Simulation summary

Calculations on tetragonal ordered Cd$_{0.5}$Zn$_{0.5}$Se (P-4m2) (-1% strain applied along the [001] axis) with PBE+D3(BJ) yield a ΔE vs. the undeformed cell of 0.275 meV atom⁻¹ and a longitudinal stress in uniaxial tension (+) or compression (−) of -0.329 GPa.
Calculations on beta-cristobalite SiO2 (I-42d) (+3% biaxial strain in the (001) plane) with non-SCC DFTB (tight binding) yield a ΔE vs. the undeformed cell of 3.186 meV atom⁻¹ and an average in-plane normal stress (+ tensile, − compressive) of 1.210 GPa.
With MACE-MPA-0 (machine-learned potential), we obtain for Ag (shear strain of +3% between the [001] and [110] directions) a ΔE vs. the undeformed cell of 2.072 meV atom⁻¹ and a σ$_{shear}$ of 1.228 GPa.
Calculations on ZnTe (ε$_{biax}$ = +3% in the (001) plane, all other strains zero) with PET-OMAD-S (machine-learned potential) yield a ΔE vs. the undeformed cell of 15.62 meV atom⁻¹ and an average in-plane normal stress (+ tensile, − compressive) of 2.794 GPa.